PBEsol run on TeSe₂, Bi incorporated on the Te sublattice in a sheet, 1 in 12 finished: net spin moment of the cell = 1 μB, largest spin moment on one atom = 0.397 μB
HSE06 run on In₆P₂As₃Sb in P1, no. 1, neutral In vacancy (site 3 of 6), 24-atom cell finished: calculated gap between filled and empty levels = 0.000 eV
PBEsol+D3 run on indium gallium aluminum nitride In₂GaAl₃N₆ in Pm, no. 6, neutral N self-interstitial, 24-atom cell finished: net spin moment of the cell = 1 μB, largest spin moment on one atom = 0.537 μB
HISS run on indium gold arsenide InAuAs₂ in C2/m, no. 12, (010) facet, 5.5 Å film finished: work function = 3.9 eV
vdW-DF-cx run on molybdenum vanadium tin sulfide Mo₂VSnS₈ in P3m1, no. 156, In incorporated on the Mo sublattice (site 1 of 2), 1 in 6 (remark: doubtful: it includes the strain energy of another functional's geometry) finished: substitution energy = 4.1 eV
r2SCAN run on Fe-Mn-Co-Ni compound FeMnCo₂Ni₈ in P3̄1m, no. 162 finished: volume = 11 Å³/atom
r2SCAN run on Ta-Nb-Ru compound TaNb₂Ru₅ in Pbam, no. 55, Ti incorporated on the Ta sublattice, 1 in 4 finished: lattice constant a = 5.404 Å, lattice constant b = 10.46 Å, lattice constant c = 4.285 Å, mean distance from the doped site to its 8 nearest neighbours = 2.596 Å, change in volume per atom = -0.673 %
r2SCAN run on NiAs-type titanium monosulfide, Cl incorporated on the S sublattice, 1 in 18 finished: density of states within about 0.4 eV of the Fermi level = 0.619 states/eV per atom